Calculated properties

β-Si₃N₄(0001) with 6.0 × 10^14 cm⁻² NH₂ and 6.0 × 10^14 cm⁻² NH, etch step (*N)SiF3 + HF(g) → *NH + SiF4(g) (HF breaking the last Si-N back bond; once the site has reacted with 2 HF; the site also has a dative bond), 1.50 nm² surface cell / r2SCAN+rVV10 (remark: other bonds change too; the reference surface relaxed to a lower form) / zero-point correction to the adsorption energy before reaction: 0.02 eV / zero-point correction to the reaction energy (from the separated reactants to the separated products): 0.09 eV
HfZrO₄ in P1̄, Pd_{Hf}, alloy with ordered site occupancies / r2SCAN with HSE06 band edges (remark: less sure for a partly filled d or f shell; the host's gap may be too narrow) / transition level above valence band (-2/-3): 4.25 eV / transition level below conduction band (-2/-3): 1.13 eV / transition level above valence band (-3/-4): 4.87 eV / transition level below conduction band (-3/-4): 0.51 eV
hexafluorobutadiene adsorbed on GaN(0001), with NH2 on three in four of the top Ga atoms and NH3 on the rest, associative (non-dissociative) adsorption at 0.95 nm⁻² / ωB97M-V//r2SCAN+rVV10 (remark: not checked against measurements; the slab has an unscreened polarization field; at best metastable, as a reacted form is lower in r2SCAN+rVV10) / adsorption energy (negative if bound): -0.47 eV
(101) surface of α-cristobalite SiO₂ with 4.9 Q³ silanols/nm², gain peak (mostly the C-H stretch of CH bonded to two C and Hf) in the infrared difference spectrum (after less before, reacting groups only, field normal to the surface, 20 cm-1 line width) of the step O-H* + Hf(MeCp)2Me(OMe) → O-Hf(MeCp)Me(OMe)* + MeCpH, cell area 1.6 nm² / r2SCAN+rVV10 (remark: such values missed their lab check in r2SCAN+rVV10; the product may have lower forms) / harmonic wavenumber: 3195 cm-1